First-principles data

When tin incorporated on the bismuth sublattice (Sn_Bi) in AuBi2Pd3Sb6 in R-3 (substituted fraction x = 1/8) is calculated with mBEEF (remark: doubtful: it includes the strain energy of another functional's geometry), the energy of substitution is -0.2 eV.

We ran vdW-DF2 on Ag substituting for Hg (site 3 of 5) in Hg5ZnTe6 in P3m1 (1 in 15) (remark: doubtful: it includes the strain energy of another functional's geometry) and found that its energy of substitution is 0.0 eV.

We ran PET-MAD-S 1.6 (machine-learned potential) on fluorine incorporated on the nitrogen sublattice (F_N) (next to 3 Hf, 2 Ti and 1 Zr) in Hf5N4Ti2Zr in P1 (substituted fraction x = 1/12) and found that its energy of substitution is 0.3 eV.

When calcium incorporated on the barium sublattice (Ca_Ba) in AuBaGaZn2 in I4mm (substituted fraction x = 1/5) is calculated with DFT-PBEsol, the energy of substitution is 0.1 eV.

When lead incorporated on the indium sublattice (Pb_In) (site 3 of 3) in GaIn3Se4 in Cm (substituted fraction x = 1/12) is calculated with rVV10 (remark: doubtful: it relaxed to a cell whose proportions differ from the given one's by over 8%), the energy of substitution is 1.1 eV.

When molybdenum incorporated on the tin sublattice (Mo_Sn) in O4Sn2Ti in P42/mbc (substituted fraction x = 1/8) is calculated with DFT (r2SCAN), the energy of substitution is 2.1 eV.

We ran DFT-PBEsol on tin incorporated on the silicon sublattice (Sn_Si) (9-fold site) in RuScSi in P-62m (substituted fraction x = 1/9) and found that its energy of substitution is 1.2 eV.

We ran hybrid DFT (HSE06) on germanium incorporated on the silicon sublattice (Ge_Si) in CrB-type SiY in Cmcm (substituted fraction x = 1/16) (remark: doubtful: it includes the strain energy of another functional's geometry) and found that its energy of substitution is -0.1 eV.

When arsenic incorporated on the tellurium sublattice (As_Te) (site 4 of 5) in Ge6STe5 in P1 (substituted fraction x = 1/10) is calculated with hybrid DFT (HSE06), the energy of substitution is 0.6 eV.

When lead incorporated on the copper sublattice (Pb_Cu) (6-fold site) in CaCu4P2 in R-3m (substituted fraction x = 1/16) is calculated with DFT (r2SCAN), the energy of substitution is 2.8 eV.

When cadmium incorporated on the magnesium sublattice (Cd_Mg) (next to 6 Mg, 4 Sr and 2 Zn) in Mg4SrZn in Pmma (substituted fraction x = 1/16) is calculated with r²SCAN+SOC (remark: doubtful: it includes the strain energy of another functional's geometry), the energy of substitution is -0.3 eV.

We ran DFT-PBEsol on hafnium incorporated on the titanium sublattice (Hf_Ti) in GeO6Ti2 in P42/mnm (substituted fraction x = 1/8) and found that its energy of substitution is -0.8 eV.

When gallium incorporated on the silicon sublattice (Ga_Si) (site 1 of 2) in Ba2NiSi3 in P-62m (substituted fraction x = 1/18) is calculated with hybrid DFT (HSE06), the energy of substitution is 0.2 eV.

When Sn substituting for Zr (site 1 of 2) in Zr4C2TeSe in P-6m2 (1 in 16) is calculated with DFT (r2SCAN), the energy of substitution is 5.4 eV.

We ran hybrid DFT (HSE06) on tin incorporated on the indium sublattice (Sn_In) in AgCl6InLi2 in R3 (substituted fraction x = 1/4) and found that its energy of substitution is 1.5 eV.

When aluminum incorporated on the mercury sublattice (Al_Hg) (site 1 of 2) in AgHg2InS4 in Cm (substituted fraction x = 1/8) is calculated with DFT (r2SCAN), the energy of substitution is -1.6 eV.

When gallium incorporated on the aluminum sublattice (Ga_Al) (next to 6 Al, 3 Co, 4 Ir and 1 Pt) in Al5Co2Ir2Pt in P-1 (substituted fraction x = 1/15) is calculated with PET-OMAD-S (machine-learned potential), the energy of substitution is 0.8 eV.

We ran r²SCAN+D3(BJ)-ATM+SOC on cadmium incorporated on the zinc sublattice (Cd_Zn) (next to 4 Hf, 4 Y and 3 Zn) in Hf3Y2Zn2 in R3m (substituted fraction x = 1/8) (remark: doubtful: it includes the strain energy of another functional's geometry) and found that its energy of substitution is 0.3 eV.

When Sn substituting for In (site 1 of 2) in InGaAs2 in I-42m (1 in 8) is calculated with DFT (LDA) (remark: doubtful: it includes the strain energy of another functional's geometry), the energy of substitution is 0.8 eV.

We ran DFT-PBEsol on platinum incorporated on the copper sublattice (Pt_Cu) in CoCuTi in P4/nmm (substituted fraction x = 1/8) and found that its energy of substitution is -1.3 eV.

When Ir substituting for Pt in LiLaPtSn in F-43m (1 in 8) is calculated with AM05 (remark: doubtful: it includes the strain energy of another functional's geometry), the energy of substitution is 1.3 eV.

We ran PET-OMat-S+D3(BJ) (machine-learned potential) on bismuth incorporated on the antimony sublattice (Bi_Sb) in BeHSbSr in P3m1 (substituted fraction x = 1/9) and found that its energy of substitution is 0.6 eV.

We ran DFT-PBEsol on Cu substituting for Mg (site 1 of 2) in Mg2ZrFeRh4 in P4/mmm (1 in 8) and found that its energy of substitution is 1.2 eV.

We ran r²SCAN+D3(BJ) on Cl substituting for O (site 4 of 6) in VO3 in C2/m (1 in 24) (remark: doubtful: it includes the strain energy of another functional's geometry) and found that its energy of substitution is 3.0 eV.